Q: What does DFT (PBEsol) give for Ta$_{2}$Al$_{4}$C$_{5}$ [No. 166]?
A: The density ρ is 7.18 g/cm³, the energy above the lowest-energy combination of other phases is 49 meV/atom and the N(E$_{F}$) is 0.14 per eV per atom.